Simulation summary

We ran LDA on r2SCAN+rVV10 geometries on a free-standing (100) film of 6 cation layers cut from antipolar orthorhombic (Pbca) ZrO2 (indexed on a 10.1 × 5.3 × 5.1 Å cell, with 2 × (O replaced by 2 F) on each face per 27 Å² cell) (remark: not checked against measurements; the bare film is only metastable) and found that its ΔE per O → 2 F exchange vs. the bare slab (HF in, H2O out, negative if favorable) is -2.525 eV.